Calculated properties

Compound & System & Theory & Remark & Shortest bond from adsorbate O to surface Ta [angstrom] \\
\hline
O$_2$ adsorbate on the unpassivated Ta-terminated θ-TaN(0001) surface & coverage 1.12 per nm², reacted: split into 2 × O (on Ta), 1 O-O bond opened & vdW-DF2 & the surface is metastable, as it has a lower form & 2.07 \\